DFT results

Calculations on the (100) facet of RbAuO2 [#63] (t_film = 11.8 Å) with DFT-PBE (remark: doubtful: it includes the strain energy of another functional's geometry) yield a surface energy of 0.21 J/m2.
With DFT-PBE, we obtain for a neutral v_Zr center in a sheet of ZrS2 (zirconium disulfide) (36-site supercell) (remark: doubtful) a work function of 6.60 eV.
Calculations on a Sb_Ge center in Si3C2Ge [#156] (substituted fraction x = 1/4) with DFT-PBE yield a density of states within about 0.4 eV of the Fermi level of 0.210 states/eV per atom.
Calculations on a film with its surfaces parallel to the (100) planes of SiO2 (silica) (around 10 Å in thickness) with HSE06@PBE yield a calculated band gap of 6.57 eV.
With PET-MAD-S 1.6 (machine-learned potential), we obtain for a neutral S vacancy in ZrTiS2Se2 [P-3m1] (24-atom cell, from the pure elements) (remark: doubtful: it includes the strain energy of another functional's geometry) a defect formation energy of 2.43 eV.
With PET-OMat-S (machine-learned potential), we obtain for Na3AgSb4Se7S [#8] a volume of 26.2 Å³/atom.
With DFT-PBE, we obtain for the (11-20) facet of RbCd4As3 [#166] (t_film = 11.2 Å) a work function of 3.90 eV.
With DFT (LDA), we obtain for the (11-20) facet of YAlO3 (yttrium orthoaluminate) [#167] (t_film = 10.5 Å) an electron affinity of 2.89 eV.
Calculations on Co2NiAl [#139] with SevenNet-0 (machine-learned potential) yield a volume of 11.4 Å³/atom.
With DFT-PBEsol, we obtain for the (11-20) facet of InGaZnO4 (IGZO) [#160] (t_film = 8.2 Å) an ionization energy of 6.04 eV.
With MACE-MPA-0 (machine-learned potential), we obtain for Fe3WCo2Ni2 [#35] a shear modulus (Hill average) of 83.73 GPa, a Young's modulus (Hill average) of 218.7 GPa, a highest zone-centre vibration of the computed cell of 260.1 cm⁻¹ and an energy of mixing from W2CoNi and Fe2CoNi in the Pmmm structure of 9.859 meV/atom.
Calculations on In4NPAs2 [#8] with DFT-PBE (remark: doubtful) yield a shear modulus (Hill average) of 26.87 GPa, a Young's modulus (Hill average) of 70.22 GPa, a Poisson's ratio (Hill average) of 0.307, a Vickers hardness (empirical estimate) of 4.057 GPa, a longitudinal speed of sound in a polycrystal of 4.203 km/s and a transverse speed of sound in a polycrystal of 2.219 km/s.